First-principles data

monoclinic CsSrN₉ [C2/c] was studied in HSE06, where its theoretical largest energy gap near the Fermi level equals 5.187 eV and its theoretical E_gap (HOMO-LUMO) equals 5.187 eV.